First-principles data

According to r2SCAN, zinc-blende GaP in F-43m has a calculated band gap of 1.84 eV. In the lab, it shows a band gap of 2.25 eV (zincblende, 300 K).
At the DD-RSH-CAM with spin-orbit coupling level, zincite (ZnO) shows a calculated band gap of 3.92 eV. Measurements on it find a band gap of 3.37 eV (wurtzite).
At the r2SCAN+rVV10 level, zinc-blende InSb in F-43m shows a calculated band gap of 0.11 eV. As measured, it has a band gap of 0.18 eV (zincblende, 298 K).
According to r2SCAN+rVV10, orthorhombic PSCl2F in Pnma has a calculated band gap of 4.25 eV.